Computed values

## silicon, pair made of substitutional B and a Fe interstitial defect (B_Si–Feᵢ), charge 0, spin 3/2, about C3v symmetry, nucleus: Si with 4 Si at 2.35 to 2.36 Å, 4.62 Å from the atom with the most spin, mean of 3 alike
DD-PBE0 on HSE06 geometries results
spin density integrated over the atom's Voronoi cell: 0.010 electrons